{"compound": "BaSrLuBiO6", "space_group": "Pc", "method": "r2SCAN", "shortest Bi–O distance [Å]": 2.10, "shortest Lu–O distance [Å]": 2.18, "shortest Sr–O distance [Å]": 2.58, "shortest Ba–O distance [Å]": 2.67}
{"compound": "MnNbTe5", "space_group": "P21/m", "method": "HSE06", "calculated energy band gap [eV]": 0.00}
{"compound": "PbNpBr6", "space_group": "C2/m", "method": "r2SCAN+rVV10 shifted to the HSE06 gap", "static index of refraction (electronic only)": 2.04, "ion-clamped dielectric constant": 4.16, "refractive index at 589 nm": 2.13, "Δn(λ → ∞)": 0.105, "Δn at 589 nm": 0.147, "energy at which direct absorption first reaches 1 per micrometre [eV]": 2.58}
{"compound": "PbLa3VO8", "space_group": "Cmcm", "method": "r2SCAN", "shear modulus [GPa]": 36.1, "E-modulus [GPa]": 96.4, "Poisson's ratio": 0.33, "ρ [g/cm^3]": 6.38, "B [GPa]": 95.6, "universal anisotropy index A^U": 1.2}
{"compound": "BaSrMgZn", "space_group": "P4mm", "method": "r2SCAN", "lightness in the CIE L*a*b* color space": 81, "a*": -5, "b*": 1, "chroma C*": 5}
{"compound": "Ni5InGa2", "space_group": "I4/mmm", "method": "r2SCAN", "incompressibility [GPa]": 174}
{"compound": "Ni5O4(AsO4)2", "space_group": "C2", "method": "r2SCAN+U", "K/G": 1.85, "longitudinal sound velocity [km s⁻¹]": 6.10, "shear wave velocity [km s⁻¹]": 3.42, "average sound velocity [km s⁻¹]": 3.81, "Debye temp. [K]": 515, "κ_min [W/(m K)]": 1.5}
{"compound": "apatite-type Sr5V3O12Br", "method": "r2SCAN+SOC", "spin-orbit-induced spin splitting in the valence band [meV]": 0.00, "VB spin-splitting coefficient α [eV Å]": 0.00, "conduction-band spin splitting [meV]": 0.00, "conduction-band spin-splitting constant α [eV Å]": 0.00}